Calculated properties

crystal	case	functional	remark	result
the aqueous reaction H2O + Si(OH)3(CH2F) → CH3F + Si(OH)4	undissociated molecules at 1 mol/L in pure water, no explicit solvent	PBE0-D3(BJ)/SMD//B3LYP-D4	checked against only a few measurements	Gibbs free energy of reaction at 25 °C -117.6 kJ mol⁻¹
amorphous In-Ga-O with In:Ga = 3:1	O atom (bonded to 4 In at 2.10 to 2.46 Å), pristine structure from quench run 5	LAK on r2SCAN geometries	such values missed their lab check; a learned potential made the glass	¹⁷O quadrupole coupling constant (C_Q) -1.98 MHz
gallium(III) arsenide	Y substitutional on Ga (YGa), most favourable atomic arrangement for each defect charge	r²SCAN	-	relaxation volume in charge state 0 21.1 Å^3; rate of change of formation energy with (001) in-plane biaxial tensile strain at charge 0 -109 meV/%; dE_f/dε (uniaxial stress ∥ [110], tensile ε > 0, q = 0) -54 meV/%
P63mc ZnO containing 1.2×10²¹ cm⁻³ of Ce_Zn substitutional defects (2.78% of Zn sites)	q = 0 dopants in a periodic supercell, undoped-host r2SCAN lattice parameters, site symmetry C_s, scalar-relativistic	HSE06 on r2SCAN geometries	this method missed its lab check; another form is close in energy, and other methods may prefer it	m_opt,∥c (undoped host, RBA, matched electron concentration) 0.435 m_e; optical mass tensor component normal to c for undoped host bands rigidly filled to the same electron density 0.453 m_e